According to HSE06, the (110) facet of tetragonal V$_2$MoAu (P4/mmm, #123) (6.6 Å thin film) has a D(E) averaged from about 0.2 eV below to about 0.2 eV above E$_F$ of 0.712 states/eV per atom.
At the HSE06 level, MgGaAlS3Se (Cm) shows a strong-absorption onset (α = 10 μm⁻¹) of 4.361 eV, a reflectivity R(λ = 589 nm) of 15.41 %, an index of refraction at 589 nm of 2.292, a k at 589 nm of 0.000, an index of refraction at 193 nm of 2.784 and a k at 193 nm of 1.264.
At the PET-OMAD-S (machine-learned potential) level, trigonal Ta$_2$TiSiC$_4$ (P3m1, #156) shows a Hill shear modulus of 77.00 GPa, an isotropic Young's modulus in the Voigt–Reuss–Hill (VRH) scheme of 204.2 GPa, an elastic stiffness constant C$_{11}$ of 308.8 GPa, an elastic stiffness constant C$_{12}$ of 133.6 GPa, an elastic stiffness constant C$_{13}$ of 134.9 GPa and an elastic stiffness constant C$_{33}$ of 338.7 GPa.
According to r²SCAN+rVV10, tetragonal Ta$_4$CoAl (P4/mcc, #124) has a formation enthalpy of -0.2 eV/atom.